Simulation summary

The (001) facet of Ti5VGa6 (Immm) (17.5 Å thick film) was studied in r2SCAN+D3(BJ)-ATM, where its density of states within about 0.2 eV of the Fermi level equals 0.641 states/eV per atom.
Nb2Si (I4/mcm) was studied in MVS, where its density of states within about 0.2 eV of the Fermi level equals 0.628 states/eV per atom.
TaSn2SSe5 (Cm) was studied in HSE12, where its density of states within about 0.2 eV of the Fermi level equals 0.144 states/eV per atom.
Within vdW-DF3-opt1, a (110)-oriented film of TiRh2Al3 (about 8 Å thick, orientation given in the ordered crystal's axes, with copper in place of the outermost aluminum) is found to have a density of states within about 0.2 eV of the Fermi level of 0.898 states/eV per atom.
The (11-20) facet of TiTa2NbMo4 (R-3m) (6.8 Å thick film) was studied in HSE06 hybrid DFT, where its density of states within about 0.2 eV of the Fermi level equals 0.805 states/eV per atom.
The (010) facet of BaAgF6 (C2/m) (11.5 Å thick film) was studied in HSE06 hybrid DFT, where its density of states within about 0.2 eV of the Fermi level equals 0.273 states/eV per atom.
Within HSE06 hybrid DFT, RuIr2Cu2Al4 (I-4m2) is found to have a density of states within about 0.2 eV of the Fermi level of 0.567 states/eV per atom.
The (100) surface of Mn2Fe5Al (I4/mmm) (5.8 Å film) was studied in r2SCAN meta-GGA, where its density of states within about 0.2 eV of the Fermi level equals 0.709 states/eV per atom, its spin polarisation near the Fermi level equals -47.87 % and its largest spin moment on one atom equals 3.843 μB.